## ion-pair production in the gas phase (e + TaF2(NH2) → TaF2⁺ + NH2⁻ + e)
ωB97M-V//ωB97X-D3(BJ) results
remark: not checked against measurements
thermochemical threshold energy at 0 K: 11.96 eV

## gas-phase dissociative ionization e⁻ + InMe3(SMe2) → InMe3⁺ + Me2S + 2 e⁻
B2GP-PLYP-D3(BJ)//ωB97X-D3(BJ) results
remark: not checked against measurements
thermochemical threshold energy at 0 K: 8.56 eV

## gas-phase dissociative ionization e⁻ + BH(OEt) → BH⁺ + OEt + 2 e⁻
CCSD(T)//ωB97X-D3(BJ) results
remark: not checked against measurements; a structure keeps a stray imaginary mode
thermochemical threshold energy at 0 K: 14.77 eV

## the gas-phase dissociative ionization e⁻ + CFClBrI → CFBrI⁺ + Cl + 2 e⁻
ωB97M-V//ωB97X-D3(BJ) results
thermochemical threshold energy at 0 K: 10.98 eV

## e + Sn(O)H → O + SnH+ + 2e (dissociative ionization, gas phase)
B2GP-PLYP-D3(BJ)//ωB97X-D3(BJ) results
remark: not checked against measurements
thermochemical threshold energy at 0 K: 10.68 eV

## gas-phase dissociative ionization e⁻ + AlCl(OMe) → AlCl⁺ + OCH3 + 2 e⁻
B2GP-PLYP-D3(BJ)//ωB97X-D3(BJ) results
remark: not checked against measurements
thermochemical threshold energy at 0 K: 12.01 eV

## the gas-phase dissociative electron attachment e⁻ + SnMe3(NEt2) → SnMe2(NEt2)⁻ + CH3
ωB97M-V//ωB97X-D3(BJ) results
remark: not checked against measurements
thermochemical threshold energy at 0 K: 1.16 eV

## electron-induced heterolytic cleavage ZrCl(NH2) → Zr(NH2)⁺ + Cl⁻ in the gas phase
CCSD(T)//ωB97X-D3(BJ) results
remark: not checked against measurements; a ground state's spin is unsure
thermochemical threshold energy at 0 K: 7.74 eV

## the gas-phase ion-pair formation e⁻ + ZnEt(OH) → ZnEt⁺ + OH⁻ + e⁻
ωB97M-V//ωB97X-D3(BJ) results
remark: not checked against measurements
thermochemical threshold energy at 0 K: 9.59 eV

## the gas-phase dissociative electron attachment e⁻ + ScCl2 → ScCl⁻ + Cl
B2GP-PLYP-D3(BJ)//ωB97X-D3(BJ) results
remark: not checked against measurements
thermochemical threshold energy at 0 K: 3.84 eV

## gas-phase dissociative ionization e⁻ + AlH2(nBu) → AlH2 + nBu⁺ (rearranged) + 2 e⁻
ωB97M-V//ωB97X-D3(BJ) results
remark: not checked against measurements
thermochemical threshold energy at 0 K: 10.36 eV

## the gas-phase dissociative electron attachment e⁻ + Al(SiMe3)Cl → AlCl⁻ + SiMe3
ωB97M-V//ωB97X-D3(BJ) results
remark: not checked against measurements
thermochemical threshold energy at 0 K: 0.94 eV

## gas-phase dissociative electron attachment e⁻ + SiMeF3 → SiMeF2 + F⁻
CCSD(T)//ωB97X-D3(BJ) results
remark: not checked against measurements
thermochemical threshold energy at 0 K: 3.77 eV

## gas-phase dissociative electron attachment e⁻ + Zr(NCO)(OMe)3 → Zr(NCO)(OMe)2 + OCH3⁻
ωB97M-V//ωB97X-D3(BJ) results
remark: not checked against measurements
thermochemical threshold energy at 0 K: 3.42 eV

## gas-phase dissociative ionization e⁻ + CF3CF=CH2 → CF3CFCH⁺ (rearranged) + H + 2 e⁻, parent molecule: 2,3,3,3-tetrafluoropropene
CCSD(T)//ωB97X-D3(BJ) results
thermochemical threshold energy at 0 K: 12.89 eV

## gas-phase EI fragmentation pathway Ni(CO)3(PF3) + e⁻ → [Ni(CO)2(PF3)]⁺ + CO + 2e⁻
r²SCAN-D4//ωB97X-D3(BJ) results
remark: not checked against measurements; the double hybrid and the other functionals disagree
thermochemical threshold energy at 0 K: 10.02 eV

## the gas-phase ion-pair formation e⁻ + Sb(NH2)2 → Sb(NH2)⁺ + NH2⁻ + e⁻
ωB97M-V//ωB97X-D3(BJ) results
remark: not checked against measurements
thermochemical threshold energy at 0 K: 9.26 eV

## the gas-phase dissociative electron attachment e⁻ + IrCp(NCMe) → IrCp⁻ + MeCN, NCMe: acetonitrile
r²SCAN-D4//ωB97X-D3(BJ) results
remark: not checked against measurements
thermochemical threshold energy at 0 K: 0.80 eV

## gas-phase DEA reaction BF(NH2)2 + e⁻ → B(NH2)2⁻ + F
ωB97M-V//ωB97X-D3(BJ) results
remark: not checked against measurements
thermochemical threshold energy at 0 K: 7.22 eV

## the gas-phase dissociative electron attachment e⁻ + SeMeCl → SeCl⁻ + CH3
PBE0-D3(BJ)//ωB97X-D3(BJ) results
remark: not checked against measurements
thermochemical threshold energy at 0 K: 0.24 eV

## gas-phase DEA reaction ZrBr4 + e⁻ → ZrBr3⁻ + Br
ωB97M-V//ωB97X-D3(BJ) results
remark: not checked against measurements; a ground state's spin is unsure
thermochemical threshold energy at 0 K: 2.51 eV

## the gas-phase ion-pair formation e⁻ + Ru(CO)2(PF3) → Ru(CO)(PF3)⁻ + CO⁺ + e⁻
r²SCAN-D4//ωB97X-D3(BJ) results
remark: not checked against measurements
thermochemical threshold energy at 0 K: 14.09 eV

## the gas-phase dissociative electron attachment e⁻ + nBuSH → CH2CH2SH + C2H5⁻, parent molecule: 1-butanethiol
B2GP-PLYP-D3(BJ)//ωB97X-D3(BJ) results
remark: not checked against measurements
thermochemical threshold energy at 0 K: 3.92 eV

## gas-phase dissociative electron attachment e⁻ + Si(OMe)3(OPh) → Si(OMe)2(OPh)⁻ + OCH3
PBE0-D3(BJ)//ωB97X-D3(BJ) results
remark: not checked against measurements
thermochemical threshold energy at 0 K: 3.28 eV

## formation of the HCO⁺/CF3⁻ ion pair in electron collisions with free CF3CHO molecules, parent molecule: trifluoroacetaldehyde
ωB97M-V//ωB97X-D3(BJ) results
remark: not checked against measurements
thermochemical threshold energy at 0 K: 9.91 eV

## e + TeHF → F + TeH+ + 2e (dissociative ionization, gas phase)
ωB97M-V//ωB97X-D3(BJ) results
remark: not checked against measurements
thermochemical threshold energy at 0 K: 12.42 eV

## the gas-phase dissociative ionization e⁻ + TiF2(NH3) → TiF2⁺ + NH3 + 2 e⁻
B2GP-PLYP-D3(BJ)//ωB97X-D3(BJ) results
remark: not checked against measurements
thermochemical threshold energy at 0 K: 9.10 eV

## dissociative electron ionisation of an isolated PtOF2 molecule giving neutral PtOF, F⁺ and 2 outgoing electrons
CCSD(T)//ωB97X-D3(BJ) results
remark: not checked against measurements; a ground state's spin is unsure
thermochemical threshold energy at 0 K: 19.99 eV

## gas-phase dissociative electron attachment e⁻ + SiMe3F → SiMe3 + F⁻
r²SCAN-D4//ωB97X-D3(BJ) results
remark: not checked against measurements
thermochemical threshold energy at 0 K: 3.43 eV

## the gas-phase ion-pair formation e⁻ + HfCl3(OMe) → HfCl2(OMe)⁺ + Cl⁻ + e⁻
PBE0-D3(BJ)//ωB97X-D3(BJ) results
remark: not checked against measurements
thermochemical threshold energy at 0 K: 8.83 eV

## gas-phase DEA pathway from SiH3(SH) to the fragment anion SH⁻ and its neutral counterpart SiH3
ωB97M-V//ωB97X-D3(BJ) results
remark: not checked against measurements
thermochemical threshold energy at 0 K: 1.50 eV

## gas-phase ion-pair formation e⁻ + Ga(NEt2)2 → Ga(NEt2)⁺ + NEt2⁻ + e⁻
r²SCAN-D4//ωB97X-D3(BJ) results
remark: not checked against measurements
thermochemical threshold energy at 0 K: 7.57 eV